compound & symmetry & case & theory & remark & result \\
\hline
non-crystalline Al$_2$O$_3$ with 7.2 surface OH groups per square nanometer & - & reaction O-H* + MoO2Cl2 → O-MoO2Cl* + HCl at a full inhibitor layer of acetylacetone (enol) (bound by Hacac + OH* → C5H7O2* + H2O; 3.6 per nm²), less one molecule per cell,, 1.11 nm² cell & optB88-vdW//r2SCAN+rVV10 & not checked against measurements; one patch of a glass that a learned potential made; the slab has a lower form & reaction energy (from the separated reactants to the adsorbed products) -1.03 eV; reaction energy (from the separated reactants to the separated products) -0.84 eV \\
NiAl & Pm$\bar{3}$m & Ta diffusing by the vacancy mechanism, on Ni's site, paired with a vacancy of Ni & RPBE on r2SCAN geometries & not checked against measurements & solute-vacancy binding energy (positive if they attract) 0.17 eV \\
gas-phase dissociation MoCp(NO)⁺ → Mo(NO) + Cp⁺ & - & - & ωB97M-V//ωB97X-D3(BJ) & not checked against measurements; spin-contaminated & dissociation energy at 0 K 5.53 eV \\
In-Ga-Zn oxide (amorphous, 1:1:4 metal atomic ratio) & - & O vacancy (charge +1; the missing O was bonded to 1 In, 1 Ga and 2 Zn; nearest metals Ga at 1.8 Å, Zn at 2.2 Å, In at 2.5 Å, Zn at 2.6 Å and Zn at 3.2 Å) & HSE06 & not checked against measurements; a learned potential made the glass & energy relative to the mean of the two neighbouring charge states (positive if this form is never stable) 0.72 eV \\
gas-phase reaction Mo(NEt2)4 → Mo(NHEt)(NEt2)3 + C2H4 & - & - & PBE0-D3(BJ) & not checked against measurements & reaction enthalpy at 298 K 94.0 kJ/mol; reaction entropy at 298 K and 1 bar 182 J/(mol K) \\
isolated neutral O–Cd diatomic system & - & lowest electronic state found, the interaction energy over the bare nuclei's repulsion & scalar-relativistic r2SCAN & not checked against measurements & screening function (0.2 Å apart) 0.263; screening function (0.25 Å apart) 0.203; screening function (0.3 Å apart) 0.159; screening function (0.35 Å apart) 0.128; screening function (0.4 Å apart) 0.105; screening function (0.45 Å apart) 0.0862 \\
oxygen vacancy (V_O) in the vicinity of the SiO$_2$/Si(111) interface & - & 1.0 Å into the amorphous SiO2 from interface 2, at a site bonded to 2 Si & HSE06 & one site in one model & net spin moment (charge state 0) 0.00 μB; shortest distance across the vacancy, Si-Si (charge state 0) 2.48 Å \\
gas-phase reaction Al(CH3CH(CH3)O)(CH3)2 + Si(OH)(OSiH3)3 → Al(CH3CH(CH3)O)(CH3)(OH) + Si(CH3)(OSiH3)3 & - & second reactant: a molecular model of a lone silanol; surface modeled: silica & r2SCAN-D4//ωB97X-D3(BJ) & not checked against measurements & reaction enthalpy at 298 K -34.1 kJ/mol \\
interstitial fluorine in amorphous indium gallium zinc oxide (In:Ga:Zn = 4:1:1) & - & mean over 3 sites with 3 In around the defect's anion, Fermi level at the conduction band minimum, against ½F2 & HSE06 & a learned potential made the glass; not checked against measurements & formation energy (charge -1) -2.81 eV \\
the gas-phase dissociative electron attachment e⁻ + CCl2Br → CCl2⁻ + Br & - & - & PBE0-D3(BJ)//ωB97X-D3(BJ) & not checked against measurements & thermochemical threshold energy at 0 K 0.78 eV \\
(2×1)-reconstructed Si(100) carrying one Cl on every dimer atom & - & etch step (*Si)2GeCl2 → the surface without it + GeCl2(g) (GeCl2 leaving; once the site has reacted with 1 Cl2; Ge in place of the reacting Si atom), 1.18 nm² cell & HSE06-D3(BJ)//r2SCAN+rVV10 & r2SCAN+rVV10 missed its lab check on desorption; includes the strain of a crowded layer & reaction energy (to the separated products) 0.98 eV; desorption energy of the gaseous product 0.54 eV \\
gas-phase reaction ScCl3(thf) → ScCl3 + THF & - & thf: tetrahydrofuran & ωB97M-V//PBE0-D3(BJ) & not checked against measurements & bond dissociation enthalpy at 298 K 160.0 kJ/mol; Gibbs energy of reaction at 298 K and 1 bar 114 kJ/mol; Gibbs energy of reaction at 500 K and 1 bar 81 kJ/mol; Gibbs energy of reaction at 700 K and 1 bar 49 kJ/mol \\
CCCCC on Al-terminated gamma-TiAl(110) & - & - & r2SCAN+rVV10//rev-vdW-DF2 & the same calculation in rev-vdW-DF2 missed its lab check; the slab's lower magnetic state isn't used & formation energy (against CH4(g) and H2(g)) 7.20 eV \\
the gas-phase reaction Al(CH3)2Br → Al(CH2)Br + CH4 & - & - & transition-state theory on PBE0-D3(BJ) with Lindemann falloff & the same calculation in ωB97M-V missed its lab check on main-group rates & log10 of the rate constant in s⁻¹ (300 °C, in 100 Pa of N2) -16.9 \\
Ga$_2$O$_3$ & C2/m & β-gallia-type structure, axes b < c < a, β = 104°, in biaxial tension in (100), equal strains in the plane, free along its normal & RPBE & - & mean in-plane true stress (at 0.8% biaxial strain) 1.61 GPa; mean in-plane true stress (at 2% biaxial strain) 3.86 GPa; mean in-plane true stress (at 4% biaxial strain) 7.12 GPa; mean in-plane true stress (at 5% biaxial strain) 8.39 GPa; mean in-plane true stress (at 6% biaxial strain) 9.43 GPa \\
a-InZnO (In:Zn = 1:5) & - & H atom (of a hydroxyl; nearest O at 0.968 and 2.65 Å; its O has Zn at 1.98 Å (which has 4 O), Zn at 2.00 Å (4 O), Zn at 2.13 Å (4 O)) at interstitial H (charge +1; as a hydroxyl; nearest metals Zn at 2.5 Å, Zn at 2.5 Å, Zn at 2.6 Å, Zn at 2.7 Å and Zn at 2.8 Å) & LAK on r2SCAN geometries & such values missed their lab check, which had only other elements; a learned potential made the glass; includes a lasting rearrangement of the glass & quadrupole coupling C_Q of ²H 0.300 MHz; field-gradient asymmetry η 0.01 \\
Ir/Ir(111), single adatom at an A-type step with alternating Ir and Mg edge atoms & - & - & transition-state theory on PBEsol with r2SCAN+rVV10's prefactor & the same calculation in r2SCAN+rVV10 missed its lab check on barriers; the adatom is metastable, as it's lower once it enters or rearranges the surface; the added element's arrangement is assumed & rate per path of hopping on the terrace (25 °C) 790 s⁻¹; rate per path of hopping on the terrace (100 °C) 65000 s⁻¹; rate per path of hopping on the terrace (250 °C) 9.9e+06 s⁻¹; rate per path of hopping on the terrace (400 °C) 1.6e+08 s⁻¹ \\
isolated neutral La–Ir diatomic system & - & lowest electronic state found, relative to the separate atoms & scalar-relativistic ωB97M-V & not checked against measurements & interaction energy (0.4 Å apart) 9053.5 eV; interaction energy (0.45 Å apart) 6310.4 eV; interaction energy (0.5 Å apart) 4549.0 eV; interaction energy (0.6 Å apart) 2507.1 eV; interaction energy (0.7 Å apart) 1433.3 eV; interaction energy (0.8 Å apart) 855.2 eV \\
reaction Rh(cod)* → Rh* + cod* on Rh(111) & - & cod: 1,5-cyclooctadiene & harmonic transition-state theory on optB88-vdW//rev-vdW-DF2 & the same calculation in rev-vdW-DF2 missed its lab check on barriers; a much lower path may exist; DFT didn't follow the whole path & log10 of the forward rate constant in s⁻¹ (200 °C) -3.0; log10 of the forward rate constant in s⁻¹ (300 °C) -0.3; log10 of the forward rate constant in s⁻¹ (400 °C) 1.5; log10 of the backward rate constant in s⁻¹ (300 °C, per site at unit coverages) 8.7 \\
perovskite phase of LaScO$_3$ & - & (001) film at +1% biaxial strain, space group P21/m, pseudocubic axes a ≤ b & PBEsol & the same calculation in PBEsol on the r2SCAN+rVV10 structure missed its lab check & optical permittivity along a 5.12; optical permittivity along b 4.96; optical permittivity along c 5.12 \\
zinc-blende ZnSe & F-43m & interstitial Si & HSE06 & the guest may have taken a host atom's site & distance from the Si atom to its nearest neighbour, Se (charge +4) 2.30 Å \\
monoclinic ZrO2 & P21/c & interstitial F, net spin 2 μB at charge +1 and 1 μB at charge 0, in a metastable form at charge +1 & HISS & the same atoms are lower as another defect; the carrier changes its orbital on the way; the host also self-traps holes; from an extrapolated curve; such barriers missed their lab check, and real ones can be far lower & classical capture barrier from the configuration-coordinate curves (hole capture at charge 0) 0.06 eV \\
SiMe3Cl adsorbed on α-cristobalite SiO2(101) with 4.9 F per nm² & - & coverage 0.61 per nm², intact & RPBE-D3//r2SCAN+rVV10 & not checked against measurements & adsorption energy (negative if bound) -0.39 eV \\
zinc-blende AlAs & F-43m & Cu on Al's site, charge -2, no free-carrier scattering, 1e20 defects/cm³ & r2SCAN + T-matrix and Boltzmann transport & this method missed its lab check on dopants that give free carriers; the defect's scattering is probably a little low & reduction of the lattice thermal conductivity at 300 K 58 %; added thermal resistivity at 300 K 14 m K/kW \\